Computed values

Within PBEsol+SOC, a nanosheet of Re2S3Se is found to have an electronic density of states near the Fermi level (within about 0.2 eV) of 0.246 states/eV per atom.
Within DFT-PBE, SrBeTiPb2 (space group P4/nmm) ((001)-plane biaxial strain: +1.5%, cell clamped out of plane) (remark: doubtful) is found to have an electronic density of states near the Fermi level (within about 0.2 eV) of 0.681 states/eV per atom, a max. atomic spin moment ms of 1.071 μB and a mean in-plane normal stress in the tension-positive convention of 1.205 GPa.